{"compound": "the fourth intermediate in the aqueous cleavage of the Si-Si bond of SiF3-SiH3 (a cluster model of silicon) by NH2O⁻", "system": "3 further explicit waters, etchant at 1 mol/L, associative path; at this point: adduct", "method": "ωB97M-V/SMD//B3LYP-D4", "WBI of the Si–Si bond to the leaving group": 0.78, "central Si atomic charge (IAO) [e]": 1.65, "IAO-derived partial atomic charge on the Si being displaced [e]": 0.17}
{"compound": "TS2 for the aqueous HO₂⁻ oxidation of the Si-Si bond in the Si(OH)₃-SiH₂SiH₃ silicon cluster", "system": "3 further explicit waters, etchant at 1 mol/L, multistep oxidation; at this point: Si-O forms, Si-Si breaks, O-O breaks and H transfer", "method": "ωB97M-V/SMD//B3LYP-D4", "WBI of the Si–Si bond to the leaving group": 0.64, "central Si atomic charge (IAO) [e]": 1.62, "IAO-derived partial atomic charge on the Si being displaced [e]": 0.13}
{"compound": "the first intermediate in the aqueous cleavage of the Si-Si bond of SiH2(SiH3)-SiH3 (a cluster model of silicon) by OH⁻", "system": "4 further explicit waters, etchant at 1 mol/L, associative path; at this point: adduct", "method": "ωB97M-V/SMD//B3LYP-D4", "WBI of the Si–Si bond to the leaving group": 0.97, "central Si atomic charge (IAO) [e]": 0.40, "IAO-derived partial atomic charge on the Si being displaced [e]": 0.34, "Wiberg bond index (WBI) for the new Si-O bond": 0.35}
{"compound": "second transition state in the aqueous cleavage of the Si-Si bond of Si(OH)3-Si(GeH3)3 (a cluster model of SiGe) by F⁻", "system": "3 further explicit waters, etchant at 1 mol/L, associative path; at this point: Si-Si breaks", "method": "ωB97M-V/SMD//B3LYP-D4", "WBI of the Si–Si bond to the leaving group": 0.39, "central Si atomic charge (IAO) [e]": 1.83, "IAO-derived partial atomic charge on the Si being displaced [e]": -0.35}
{"compound": "first transition structure for aqueous F⁻ scission of the Si-Si bond of the silicon cluster model SiH₂(SiH₃)-SiH₃", "system": "2 further explicit waters, etchant at 1 mol/L, associative path; at this point: Si-F forms", "method": "ωB97M-V/SMD//B3LYP-D4", "WBI of the Si–Si bond to the leaving group": 0.98, "central Si atomic charge (IAO) [e]": 0.38, "IAO-derived partial atomic charge on the Si being displaced [e]": 0.37, "Wiberg bond order of the Si–F bond being formed": 0.16}
{"compound": "fifth transition state in the aqueous oxidation of the Si-Si bond of SiF3-SiF3 (a cluster model of silicon) by peracetic acid", "system": "3 further explicit waters, etchant at 1 mol/L, multistep oxidation; at this point: 2 Si-O bonds form, Si-Si breaks and O-O breaks", "method": "ωB97M-V/SMD//B3LYP-D4", "WBI of the Si–Si bond to the leaving group": 0.58, "central Si atomic charge (IAO) [e]": 1.54, "IAO-derived partial atomic charge on the Si being displaced [e]": 1.76, "Wiberg bond order of the Si–O bond being formed": 0.21}